Computed values

DFT-r2SCAN run on SrPd4Au8 (space group I4/mmm) finished: Pd 4d orbital occupancy per atom = 9.4, band center ε_4d − EF of occupied Pd states = -2.38 eV, Au 5d orbital occupancy per atom = 9.8, band center ε_5d − EF of occupied Au states = -3.98 eV
DFT-r2SCAN run on Pd₉Ti₂Hf (space group P4/mmm, tetragonal) finished: Hf 5d orbital occupancy per atom = 2.7, band center ε_5d − EF of occupied Hf states = -4.01 eV, Ti 3d orbital occupancy per atom = 2.7, band center ε_3d − EF of occupied Ti states = -3.14 eV, Pd 4d orbital occupancy per atom = 9.3, band center ε_4d − EF of occupied Pd states = -3.92 eV
DFT-r2SCAN run on PtY₂Ge (space group P2₁/m, monoclinic) finished: Ge 4p orbital occupancy per atom = 3.3, band center ε_4p − EF of occupied Ge states = -2.28 eV
r2SCAN+rVV10 run on MgZnTe2 (space group Pna21) finished: Zn 3d orbital occupancy per atom = 10, occupied Zn 3d band center relative to the valence band maximum = -6.54 eV, Te 5s orbital occupancy per atom = 1.9, occupied Te 5s band center relative to the valence band maximum = -10.58 eV, Te 5p orbital occupancy per atom = 5.2, occupied Te 5p band center relative to the valence band maximum = -1.92 eV
DFT-r2SCAN run on Zr2PdSi2 (space group C2/m) finished: Zr 4d orbital occupancy per atom = 3.1, band center ε_4d − EF of occupied Zr states = -2.24 eV, Pd 4d orbital occupancy per atom = 9.2, band center ε_4d − EF of occupied Pd states = -4.33 eV, Si 3p orbital occupancy per atom = 3.0, band center ε_3p − EF of occupied Si states = -3.60 eV
DFT-r2SCAN run on BaIr2GeP (space group I4mm) finished: Ba 5p orbital occupancy per atom = 6.0, band center ε_5p − EF of occupied Ba states = -14.34 eV, Ir 5d orbital occupancy per atom = 8.0, band center ε_5d − EF of occupied Ir states = -3.70 eV, Ge 4s orbital occupancy per atom = 1.6, band center ε_4s − EF of occupied Ge states = -9.19 eV
r2SCAN+U run on Rb2Co3AcF12 (space group R-3) finished: Rb 4p orbital occupancy per atom = 6.0, band center ε_4p − EF of occupied Rb states = -9.07 eV, Co 3d orbital occupancy per atom = 6.9, band center ε_3d − EF of occupied Co states = -3.59 eV, Ac 6d orbital occupancy per atom = 0.8, band center ε_6d − EF of occupied Ac states = -4.36 eV
DFT-r2SCAN run on La4AuAl3 (space group P4/mmm) finished: La 5d orbital occupancy per atom = 2.3, band center ε_5d − EF of occupied La states = -1.91 eV, La 4f orbital occupancy per atom = 0.2, band center ε_4f − EF of occupied La states = -1.21 eV, Au 5d orbital occupancy per atom = 9.6, band center ε_5d − EF of occupied Au states = -4.74 eV
DFT-r2SCAN run on AlZnSr (space group C2/m, monoclinic) finished: Zn 3d orbital occupancy per atom = 10, band center ε_3d − EF of occupied Zn states = -7.22 eV, Al 3p orbital occupancy per atom = 3.1, band center ε_3p − EF of occupied Al states = -1.88 eV
DFT-r2SCAN run on CrBeKS₃ (space group Cmcm, orthorhombic) finished: K 3p orbital occupancy per atom = 6.0, occupied K 3p band center relative to the valence band maximum = -13.32 eV, Cr 3d orbital occupancy per atom = 4.7, occupied Cr 3d band center relative to the valence band maximum = -1.83 eV, S 3p orbital occupancy per atom = 4.8, occupied S 3p band center relative to the valence band maximum = -2.41 eV
DFT-r2SCAN run on NdRhGe2 (space group Cmcm) finished: Ge 4p orbital occupancy per atom = 2.7, band center ε_4p − EF of occupied Ge states = -3.20 eV
DFT-r2SCAN run on MgB12 (space group Fm-3m) finished: B 2p orbital occupancy per atom = 2.4, occupied B 2p band center relative to the valence band maximum = -4.62 eV